Simulation summary

According to r²SCAN+rVV10, YTe2 [P4/nmm, #129] has a volume of 28.9 Å³/atom.
At the r²SCAN+U level, Ca5Co3Si4O16 [P-1, #2] shows a volume of 12.6 Å³/atom.
At the r²SCAN+U level, TbMnO4 [I41/amd, #141] shows a volume of 13.2 Å³/atom.
According to r²SCAN, Y4RuGa12 [Im-3m] has a volume of 18.5 Å³/atom.
At the r²SCAN level, CaCuBi [P63/mmc] shows a volume of 24.8 Å³/atom.
According to r²SCAN, Hf3ZrC4 [Pm-3m, #221] has a volume of 12.6 Å³/atom.
At the r²SCAN level, SrHfP2 [R-3m, #166] shows a volume of 22.7 Å³/atom.
According to r²SCAN+rVV10, Y(OH)2Cl [P21/m, #11] has a volume of 11.6 Å³/atom.
According to r²SCAN, CaCd2Al [Cmcm] has a volume of 23.2 Å³/atom.
According to r²SCAN, Tl2HgSnS4 [I-42m] has a volume of 26.4 Å³/atom.
According to r²SCAN, Pd2P2O7 (palladium pyrophosphate) [C2/c, #15] has a volume of 12.7 Å³/atom.
At the r²SCAN level, LiBaN [P42/mmc] shows a volume of 20.6 Å³/atom.